amorphous Ga-Zn oxide (Ga:Zn = 2:1), Ga atom (bonded to 4 O; 3.65 Å from the defect) at an O vacancy holding one H (charge +1; as H on metal; the missing O was bonded to 2 Ga and 2 Zn; nearest metals Zn at 1.9 Å, Ga at 1.9 Å, Zn at 2.4 Å, Ga at 2.4 Å and Zn at 3.4 Å) / LAK on r²SCAN geometries (remark: such values missed their lab check; a learned potential made the glass; the sign means little, as η is near 1) / ⁷¹Ga C_Q -8.8 MHz
zirconium disilicide (ZrSi<sub>2</sub>) (Cmcm), Fe<sub>Si</sub> defect, lowest-energy inequivalent site, rich limits bounded by the elemental phases or spontaneous vacancy formation, competing compounds not considered / PBEsol on r²SCAN geometries (remark: not checked against measurements) / dissolution energy of Fe from bulk Fe (Zr-rich) 0.10 eV / dissolution energy of Fe from bulk Fe (Si-rich) 1.24 eV
gaseous AsOBr3, name: tribromooxoarsenic / G0W0@ωB97X-D3(BJ)//ωB97X-D3(BJ) / binding energy of occupied level 7, counted from the highest, with levels of like energy grouped 14.9 eV / binding energy of occupied level 8, counted from the highest, with levels of like energy grouped 19.4 eV
thermal ALD of Ir on Ir(100) from Ir(C2H4)2Cp, then NH3, doses: 10 Pa for 2 s then 100 Pa for 10 s, with 5 s purges / a mean-field microkinetic model on rev-vdW-DF2 (worse than guessing on published processes) (remark: this model missed its lab check; the model has no sink for the precursor's carbon, so any that stays limits growth; rests on which adsorbates are assumed to crowd each other; the precursor may go on decomposing, so the real window may end far lower; the film may be impure; near this end, the cycles swing, perhaps falsely, and their mean is taken) / T<sub>min</sub> of the ALD window (scan range 50–400 °C) 375 °C
one Sc atom on free-standing monolayer 1T-ZrS2 with two S vacancies, one in each face and as close as they can be / rev-vdW-DF2 on r²SCAN+rVV10 geometries (remark: the same calculation in r2SCAN+rVV10 missed its lab check; may not be converged; includes a lasting relaxation of the sheet; the empty opening is metastable; the highest hop lies on one face, not in the crossing) / transition-state energy for penetration relative to the free atom -3.73 eV / transition-state energy for passing through the sheet, relative to an adatom on the pristine sheet 1.19 eV
the aqueous cleavage of the Zr-O bond of Zr(OH)3-OZr(OH)3 (a cluster model of ZrO2) by acid hydrolysis with H3O⁺, 3 further explicit waters, etchant at 1 mol/L, hydrolysis / LC-ωPBE-D3(BJ)/SMD//B3LYP-D4 (remark: this method missed its lab check; includes the metal's uptake of water; the metal may hold too few waters; forms with a further bridge, which can be much lower, were left out) / ΔG(separated reactants → reactant complex) at 25 °C -103.5 kJ/mol / Gibbs free energy of activation for Zr–O bond cleavage at 25 °C relative to the separated reactants -52.3 kJ/mol
corundum (aluminum(III) oxide), Cu<sub>Al</sub> defect, total magnetic moment 1 μB for q = -1 and 0 μB for q = -2 / HISS (remark: such values missed their lab check) / vertical transition energy for radiative electron capture, initial charge state -1 2.16 eV / vertical defect-to-conduction-band transition energy, initial charge -2 5.44 eV / E<sub>em</sub> for hole capture at q = -2 (vertical, if radiative) 4.01 eV / E<sub>abs</sub> for hole photoemission to the valence band from q = -1 (vertical) 7.29 eV
a-InGaO (In:Ga = 1:5), Ga atom (bonded to 6 O at 1.89 to 2.17 Å), quenched structure 3, no defects / HSE06 on r²SCAN geometries (remark: such values missed their lab check; a learned potential made the glass) / ⁷¹Ga C_Q -17.9 MHz